Computed values

## two-atom system of uncharged B and Xe in free space, lowest electronic state found, classical scattering by the repulsive part of the potential, by centre-of-mass energy
scalar-relativistic CCSD(T) results
remark: not checked against measurements
σm at 100 eV: 3.12 Å²

## P-substituted 2H-WS2 (P63/mmc, 2.08% of S replaced, N_P = 7.7×10²⁰ cm⁻³), bulk layered crystal, periodic array of neutral dopants, at the undoped r2SCAN+rVV10 lattice, no spin-orbit coupling
LAK on r2SCAN+rVV10 geometries results
remark: not checked against measurements
VBM shift upon doping, with host-core alignment: 0.106 eV
fraction of spectral weight preserved at the valence band edge: 95 %
P character at the top of the valence band: 3.3 %
doping-induced conduction band edge shift (aligned at the host cores): 0.029 eV
unfolded spectral weight of the conduction band minimum: 98 %
P character of the CBM: 0.2 %

## cluster of 6 Rh atoms on Cu(111), lowest form found, unreacted with the surface
DFT-PBEsol results
remark: the same calculation in r2SCAN+rVV10 missed its lab check
binding energy per atom relative to isolated adatoms (positive = bound): 1.21 eV
ΔE per atom relative to bulk metal: 1.28 eV
Eb = (E_slab + n E_atom − E_cluster/slab)/n: 5.40 eV
splitting energy into 4-atom + 2-atom adsorbed clusters: 2.17 eV
splitting energy into 3-atom + 3-atom adsorbed clusters: 2.32 eV

## HfO2 (space group Pca21, No. 29), C–C complex (C_O–C_O), in its lowest form at each charge
DD-r2SCAN results
remark: not checked against measurements
relaxation volume ΔV_rel of the +2 charge state, Fermi energy at the valence band edge: 8.5 Å³
relaxation volume at charge +2, Fermi level at the bottom of the conduction band: 12.2 Å³
linear strain dependence of the formation energy under in-plane biaxial tension on (001), defect charge +2, Fermi level pinned at the valence band edge: -336 meV/%
strain derivative of the defect formation energy under uniaxial tension along [100], charge state +2, Fermi level at the VBM: -136 meV/%

## Si(111), with one Cl on each top Si atom, after replacing 7.8 Cl per nm² by F, removal of one surface atom as SiF4(g), 1.15 nm² cell
r2SCAN+rVV10 results
remark: not checked against measurements; an upper bound
minimum removal energy over the sites sampled, any ligands coming from the surface: 4.76 eV

## 180° DW on (11-20) in wurtzite-type ZnO, the armchair inversion boundary, at -1% biaxial strain across the polar axis
r2SCAN+rVV10 results
remark: not checked against measurements
domain wall formation energy per unit area: 228.4 mJ/m²
DW migration barrier (whole wall, one step): 154.3 mJ/m²
activationless field for motion of the whole domain wall at 0 K: 19 MV/cm
polarization jump across the domain wall: 179.4 μC/cm²

## the intermediate in the aqueous cleavage of the Si-H bond of SiH(GeH3)F-H (a cluster model of SiGe) by water, 3 further explicit waters, in pure water, associative path; at this point: adduct
ωB97M-V/SMD//B3LYP-D4 results
WBI(Si–H_leaving): 0.89
central Si atomic charge (IAO): 0.97 e
IAO charge on the leaving H: -0.21 e
WBI of the newly formed Si–O bond: 0.46

## SiH3CH3* → CH3* + SiH3* on Si-terminated IrSi(011) (lattice parameters b < a < c)
harmonic transition-state theory on r2SCAN+rVV10//rev-vdW-DF2 results
remark: the same calculation in rev-vdW-DF2 missed its lab check on barriers; it probably has a faster way to split; further bonds break past the saddle
log10 of the forward rate coefficient in s⁻¹ at 200 °C: -3.4
log10 of the forward rate coefficient in s⁻¹ at 300 °C: -0.7
log10 of the forward rate coefficient in s⁻¹ at 400 °C: 1.2
log10 kb (s⁻¹ per site, unit coverages) at 300 °C: -15.4
log10 γ at 300 °C, γ = reaction probability per gas-surface collision: -11.9

## transition state of the gas-phase silylation Mo(CH2CHCH2)Cp(CO)2 + Si2H6 → Mo(SiH3)Cp(CO)2 + SiH3CH2CHCH2, singlet path
ωB97X-D3(BJ) results
Si-C distance (forming bond): 2.35 Å
MBO(Si···C) for the bond being formed: 0.45

## OH-terminated amorphous SiO2 (4.1 OH nm⁻²), reaction O-H* + Ru(dmbd)(CO)3 → O-Ru(CO)3(dmbd·H)* (Ru(dmbd)(CO)3 = tricarbonyl(2,3-dimethylbutadiene)ruthenium) at a full inhibitor layer of (dimethylamino)trimethylsilane (bound by SiMe3(NMe2) + H* → SiC3H9* + C2H7N; 2.8 per nm²), less one molecule per cell,, 1.45 nm² cell
r2SCAN+rVV10 results
remark: one patch of a glass that a learned potential made; the slab has a lower form
transition-state Bader charge of the reacting O atom: -1.45 e
transition-state Bader charge of the reacting H atom: 0.46 e
transition-state Bader charge of the reacting Ru atom: 1.07 e
transition-state Bader charge of the reacting C atom: -0.37 e

## amorphous Si3N4 with 4.3 NH2 and 4.3 NH per nm², reaction Ru(tmm)(CO)3 → Ru(tmm)(CO)2* + CO (Ru(tmm)(CO)3 = tricarbonyl(trimethylenemethane)ruthenium) at a full inhibitor layer of methanesulfonic acid (bound by MeSO3H + NH2* → CH3SO3* + NH3; 3.4 per nm²), 1.16 nm² cell, gas at 10 Pa
transition-state theory on r2SCAN+rVV10 results
remark: not checked against measurements; from a constrained structure, not a true saddle; its edge-sharing tetrahedra may be unusually reactive; one patch of a glass that a learned potential made; the slab has a lower form; with estimated vibrations
log10 A (s⁻¹), reaction from the adsorbed state, 250 °C: 13.5
log10 of the first-order rate constant for reaction of the adsorbed species, in s⁻¹, at 250 °C: -24.0

## amorphous fluorinated silicon oxide (SiOF) with 7 at.% fluorine (simulation cell Si36F8O68), one Kr atom, at one cell's bottleneck, in a ring of 7 Si and 7 O atoms, centred 2.02 Å from the nearest atom of the undisturbed glass, closest contact Kr to O 2.79 Å
r2SCAN on r2SCAN+rVV10 geometries results
remark: not checked against measurements; the glass is a bond-switching model
permeation barrier (highest point on the lowest-barrier path through the glass, relative to the free gas): 1.50 eV
bottleneck energy of the easiest diffusion path through the glass, relative to the most stable site: 1.57 eV